cubic BaFeO3, +2.4% biaxial strain in the (111) plane, other dimensions held
functional: PET-OMat-S (machine-learned potential)
energy relative to the unstrained structure: 12.67 meV per atom
avg. in-plane stress (+ = tension): 6.064 GPa

orthorhombic Ta3WCo2 (Fmm2), +1.5% biaxial strain in the (001) plane, other dimensions held
functional: MACE-MPA-0 (machine-learned potential)
energy relative to the unstrained structure: 11.47 meV per atom
avg. in-plane stress (+ = tension): 7.833 GPa

Zn3MoO6 (R3), +1% biaxial strain in the (0001) plane
functional: r²SCAN
energy relative to the unstrained structure: 1.742 meV per atom
avg. in-plane stress (+ = tension): 2.444 GPa

tetragonal MnRe3Ga4Si4 (I4mm), +3% uniaxial strain along [110], other dimensions held
functional: PET-MAD-S 1.6 (machine-learned potential)
energy relative to the unstrained structure: 11.99 meV per atom
stress along the uniaxial loading direction (positive for tension): 9.470 GPa

orthorhombic RbHS (Cmcm), +1% biaxial strain in the (001) plane
functional: BEEF-vdW
energy relative to the unstrained structure: 0.254 meV per atom
avg. in-plane stress (+ = tension): 0.215 GPa

rhombohedral ordered Mg0.6Zn0.4Se0.4Te0.6 (R3m), +3% biaxial strain in the (10-10) plane, other dimensions held
functional: PET-MAD-S 1.6 (machine-learned potential)
energy relative to the unstrained structure: 15.60 meV per atom
avg. in-plane stress (+ = tension): 2.711 GPa

AlB2-type MgB2 (P6/mmm), +3% uniaxial strain along [11-20]
functional: PET-OMAD-S (machine-learned potential)
energy relative to the unstrained structure: 11.18 meV per atom
stress along the uniaxial loading direction (positive for tension): 12.28 GPa

rhombohedral SrZrN2 (R-3m), +3.6% biaxial strain in the (0001) plane, other dimensions held
functional: MACE-MPA-0 (machine-learned potential)
energy relative to the unstrained structure: 40.47 meV per atom
avg. in-plane stress (+ = tension): 11.19 GPa

trigonal ordered Sn0.25Si0.25Ge0.5 (P3m1), +3% uniaxial strain along [1-100]
functional: PET-OMat-S (machine-learned potential)
energy relative to the unstrained structure: 6.133 meV per atom
stress along the uniaxial loading direction (positive for tension): 2.550 GPa

orthorhombic RhGeO4 (Cmmm), +1% uniaxial strain along [010]
functional: MACE-MPA-0 (machine-learned potential)
energy relative to the unstrained structure: 1.068 meV per atom
stress along the uniaxial loading direction (positive for tension): 3.265 GPa

rhombohedral ordered Ga0.5Al0.5P0.5As0.5 (R3m), -3% uniaxial strain along [0001]
functional: GFN1-xTB (tight binding)
energy relative to the unstrained structure: 7.004 meV per atom
stress along the uniaxial loading direction (positive for tension): -3.369 GPa

SnSi2 (I41/amd), -2.25% biaxial strain in the (001) plane
functional: PET-OMat-S (machine-learned potential)
energy relative to the unstrained structure: 8.932 meV per atom
avg. in-plane stress (+ = tension): -2.586 GPa

trigonal In2GaTe2Se (P-3m1), +3% biaxial strain in the (11-20) plane, other dimensions held
functional: HSE06
energy relative to the unstrained structure: 11.83 meV per atom
avg. in-plane stress (+ = tension): 1.640 GPa

trigonal Sn2PtS3Se3 (P3m1), -1.2% uniaxial strain along [0001]
functional: r2SCAN+rVV10
energy relative to the unstrained structure: 0.267 meV per atom
stress along the uniaxial loading direction (positive for tension): -0.312 GPa

monoclinic CsPdBr3 (C2/m), +4.5% biaxial strain in the (100) plane
functional: optB88-vdW
energy relative to the unstrained structure: 6.206 meV per atom
avg. in-plane stress (+ = tension): 0.595 GPa

triclinic AgAuBr2Cl2 (P-1), -4.5% biaxial strain in the (001) plane, other dimensions held
functional: r2SCAN+D3(BJ)
energy relative to the unstrained structure: 16.09 meV per atom
avg. in-plane stress (+ = tension): -2.600 GPa

rhombohedral VMoF6 (R-3), +0.75% uniaxial strain along [11-20]
functional: MACE-MPA-0 (machine-learned potential)
energy relative to the unstrained structure: 0.109 meV per atom
stress along the uniaxial loading direction (positive for tension): 0.330 GPa

YSi2 (P6/mmm), +1.2% uniaxial strain along [1-100]
functional: r2SCAN+rVV10
remark: doubtful
energy relative to the unstrained structure: -2.997 meV per atom

monoclinic CdN6 (C2), +2.4% uniaxial strain along [100]
functional: LDA
energy relative to the unstrained structure: 0.841 meV per atom
stress along the uniaxial loading direction (positive for tension): 0.830 GPa

Mg3ZnO4 (P4/nmm), -2.25% biaxial strain in the (001) plane, other dimensions held
functional: rigid-ion Morse (force field)
energy relative to the unstrained structure: 13.42 meV per atom
avg. in-plane stress (+ = tension): -10.93 GPa

trigonal InAl2N3 (P-3m1), +3% uniaxial strain along [1-100]
functional: r²SCAN
energy relative to the unstrained structure: 9.395 meV per atom
stress along the uniaxial loading direction (positive for tension): 10.02 GPa

rhombohedral ordered In0.8Al0.2As0.8Sb0.2 (R3m), +2.25% shear strain between [1-100] and [11-20]
functional: LDA
energy relative to the unstrained structure: 1.377 meV per atom
shear stress: 0.713 GPa

rhombohedral ordered Sn0.25Si0.75 (R-3m), +3% biaxial strain in the (0001) plane
functional: r²SCAN
energy relative to the unstrained structure: 22.11 meV per atom
avg. in-plane stress (+ = tension): 4.749 GPa

hexagonal Ca3SeC3 (P-6m2), -0.75% uniaxial strain along [0001]
functional: SG4
energy relative to the unstrained structure: 0.443 meV per atom
stress along the uniaxial loading direction (positive for tension): -0.939 GPa